Computed values

crystal; symmetry; system; theory; remark; result; measured
GeSb3Te6; R3, rhombohedral; -; rev-vdW-DF2; -; formation enthalpy 0.03 eV atom⁻¹; -
Er3InN; Pm-3m; -; r2SCAN; -; "ρ 9.89 g cm⁻³; N(E_F) 0.36 per eV per atom"; -
BeGeP2; I-42d, tetragonal; temperature: 300, mass of: Be, mass: 112.4; Boltzmann equation in the hybrid HSE06, with Be's mass set to 112.4; -; "off-diagonal share of the phonon thermal conductivity at 300 K in an HSE06 BTE calculation with the mass of one atomic species changed 0.30 %; HSE06-BTE ratio of four-phonon to total scattering for heat-conducting modes at T = 300 K, with the mass of one atomic species altered 6.6 %; phonon mean free path at 50% cumulative lattice thermal conductivity at 300 K (BTE, HSE06, one element's mass changed) 343.5 nm; lattice thermal conductivity along the a axis at 300 K from the Boltzmann transport equation using HSE06, with the mass of one element altered 47.23 W/(m·K); κ_ph,b (300 K, HSE06 BTE, modified mass for one atomic species) 47.23 W/(m·K); c-axis lattice thermal conductivity κ_l at T = 300 K from Boltzmann transport with the HSE06 hybrid functional and a modified mass for one element 46.56 W/(m·K)"; -
Bi2W2O9; Pbcn; -; G0W0 with the Bethe-Salpeter equation (from r2SCAN); estimated for the indirect exciton, with the direct one at 3.63 eV; calculated G0W0+BSE optical gap 3.55 eV; Bi2W2O9 (aurivillius-like): band gap 3.0 eV